r2SCAN on HSE06 geometries run on C-type yttrium oxide, Ni dopant on an Y site (NiY), charge -1, spin 1, on the Y site with 6 O at a mean 2.28 Å, about S6 symmetry, nucleus: Ni with 6 O at 2.24 Å, part of the defect and with the most spin (remark: not checked against measurements) finished: quadrupole coupling eQVzz/h of ⁶¹Ni = -2.57 MHz